hexagonal molybdenum mononitride (MoN) [P6_3/mmc], (10-10) surface, d_slab = 12.4 Å / DFT-PBE / surface energy 2.0 J/m²